DFT results

## hafnon (hafnium orthosilicate), interstitial Al
HSE06 results
remark: a lower state may be missing; the guest may have taken a host atom's site; the carriers may be the host's own; a charge may not be stable; the host's gap may be too narrow; this method missed its lab check
transition level above valence band (-1/-3): 6.60 eV
transition level below conduction band (-1/-3): 0.61 eV

## electron-attachment-induced fragmentation of vapor-phase OsO2Cl into OsOCl⁻ and neutral O
r2SCAN-D4//ωB97X-D3(BJ) results
remark: not checked against measurements
thermochemical threshold energy at 0 K: 4.13 eV

## free-standing α-Ga2O3(11-20) slab (corundum, R-3c) with 6 cation layers, 4 adsorbed H2O per face per 39 Å² surface unit cell, indices based on a 5.0 × 5.0 × 13.4 Å unit cell
r2SCAN+rVV10 results
remark: not checked against measurements; some molecules are loosely bound and turn easily; sensitive to the arrangement of H; the k-mesh can miss a band edge
ionisation energy (face with the higher vacuum level): 7.28 eV
ionisation energy (face with the lower vacuum level): 7.25 eV
electron affinity (face with the higher vacuum level): 3.52 eV
electron affinity (face with the lower vacuum level): 3.49 eV
calculated band gap (counting any surface states): 3.76 eV

## the aqueous cleavage of the Si-O bond of Si(CH3)(OH)2-OSiH3 (a cluster model of a low-k organosilicate) by water (helped by ethylenediamine), 3 further explicit waters, etchant at 1 mol/L, associative path
PBE0-D3(BJ)/SMD//B3LYP-D4 results
remark: this method missed its lab check; the change with temperature is unreliable
log10 of the Eyring rate per bond in s⁻¹ (80 °C, 1 mol/L of etchant): 2.2

## indium gallium zinc oxide (ZnInGaO4) (#160), vacant O lattice site, ordered structure, O site coordinated by 1 Ga and 3 In, neutral charge state, defect concentration 1×10²⁰ cm⁻³, directionally averaged
r2SCAN + T-matrix and Boltzmann transport results
remark: this method missed its lab check; the real, disordered material conducts heat much less well; a lower structure may have been missed; this charge state may not be the stable one
lattice thermal conductivity at 300 K (free paths limited by boundaries to 20 nm): 4.79 W/(m K)
lattice thermal conductivity at 300 K (free paths limited by boundaries to 100 nm): 7.56 W/(m K)
lattice thermal conductivity at 300 K (free paths limited by boundaries to 1000 nm): 12.0 W/(m K)

## unsupported (100) nanosheet comprising 8 cationic layers of t-ZrO2 (P42/nmc), 3.6 × 3.6 × 5.2 Å cell setting, -3% equibiaxial strain, adsorbate-free
HSE06 on r2SCAN+rVV10 geometries results
remark: not checked against measurements
energy of the equally strained crystal that it was cut from relative to the bulk monoclinic (P21/c) phase without strain: 150.0 meV per cation

## amorphous In-Zn mixed oxide with a molar In-to-Zn ratio of 1:2, In atom (neighbours O at 2.10, 2.16, 2.16, 2.22, 2.30 and 2.56 Å; nearest metal Zn at 3.06 Å; 4.36 Å from the defect) at interstitial H (charge 0; as H on metal; nearest metals Zn at 1.7 Å, In at 2.4 Å, Zn at 2.8 Å, In at 2.9 Å and Zn at 3.1 Å)
HSE06 on r2SCAN geometries results
remark: a learned potential made the glass; the structure isn't a minimum in HSE06; this form is never the stable one in HSE06
net s spin on the atom (in its PAW sphere): -0.003 electrons
net p spin on the atom (in its PAW sphere): 0.000 electrons
net d spin on the atom (in its PAW sphere): 0.001 electrons

## cubic rocksalt (B1) Ga0.75Sc0.25N with 12.5% boron substitution on the cation sublattice, zero pressure, one Ga30Sc12B6N48 SQS
PBEsol results
remark: the same calculation in r2SCAN+rVV10 missed its lab check
energy relative to the wurtzite phase: 402.9 meV per formula unit

## silicon (Si) (#227), Si PKA, struck atom bonded to 4 Si, 14.3 eV transferred, single event, 144 atoms per cell, 0 K, initial momentum along [0.83 -0.98 -1], 5° off the direction to a bonded atom, Si lying 2.4 Å downrange at a lateral offset of 0.2 Å
r2SCAN molecular dynamics results
remark: from the last frame, without relaxing
number of vacant Si sites left: 1
number of atoms left out of place (interstitial, shifted or on another element's site): 2
number of atoms that took a like atom's site: 0.00
final distance of the struck atom from its site: 0.2 Å

## bare Ru(0001), surface Ru atom (bonded to H and 9 Ru; level with the adsorbate-free surface's top heavy atom) beside reacted EtI (split into C2H5 (on Ru) and I (on Ru)), coverage 0.99 per nm²
RPBE ΔSCF on r2SCAN+rVV10 geometries results
remark: its lab check passed, but had no case like this; other products may be lower
core-level Ru 3d5/2 binding energy (from the Fermi level, calibrated to one measured line): 279.67 eV
core-level Ru 3d5/2 binding-energy shift (relative to the substrate's own line): -0.33 eV

## release of N,N'-dimethylacetamidinate from adsorbed Al(Me-amd)Cl2 as Me-amd*, leaving AlCl2*, on Al/Co-terminated CoAl(110), Me-amd: N,N'-dimethylacetamidinate
optB88-vdW//rev-vdW-DF2 results
remark: this method puts whole depositions too far uphill
reaction energy (each species adsorbed separately): 0.17 eV

## amorphous Al2O3 on amorphous InGaZnO4, Al atom (bonded to 4 O at 1.72 to 1.78 Å; 3.4 Å from the defect's centre; 0.9 Å into the amorphous InGaZnO4 from the interface) at an O vacancy with added 2 F (charge 0; 0.5 Å into the amorphous Al2O3 from the interface) in a stack
PBEsol ΔSCF on HSE06 geometries results
remark: atoms' shifts narrowly missed their lab check; one small model of the interface; includes a wider rearrangement of the stack; atoms move off their sites; the frozen core made Al's shifts 12% off in test molecules
core-level Al 2p binding-energy shift (relative to the same atom without the defect): 0.13 eV
initial-state part of the Al 2p shift (relative to the same atom without the defect): 0.14 eV
final-state (screening) part of the Al 2p shift (relative to the same atom without the defect): -0.01 eV

## hexagonal boron nitride, Mg at the B position, at the measured lattice, charge -1, atom: B with 3 N at 1.38 to 1.48 Å, 2.5 Å from the defect
HSE06 ΔSCF on r2SCAN geometries results
remark: such values missed their lab check, which had only other elements
core-level B 1s binding-energy shift (relative to the perfect crystal): -1.72 eV

## gas-phase dissociative electron attachment e⁻ + ZnCl(hmds) → ZnCl + hmds⁻, hmds: bis(trimethylsilyl)amido
ωB97M-V//ωB97X-D3(BJ) results
remark: not checked against measurements
thermochemical threshold energy at 0 K: 1.33 eV

## gaseous GaMeI⁺, singlet, cation of: iodo(methyl)gallium
ωB97X-D3(BJ) results
zero-point energy: 1.010 eV
lowest harmonic wavenumber: 107 cm-1
highest harmonic wavenumber: 3179 cm-1

## amorphous Ga-Zn mixed oxide with a molar Ga-to-Zn ratio of 1:5, Zn atom (bonded to 3 O and 1 H; to 4 O without the defect; 1.90 Å from the defect) at an O vacancy holding one H (charge +1; as H on metal; the missing O was bonded to 4 Zn; nearest metals Zn at 1.8 Å, Zn at 1.9 Å, Zn at 1.9 Å, Zn at 2.7 Å and Ga at 3.8 Å)
r²SCAN results
remark: such values missed their lab check; a learned potential made the glass
quadrupole coupling C_Q of ⁶⁷Zn: -22.9 MHz
field-gradient asymmetry η: 0.86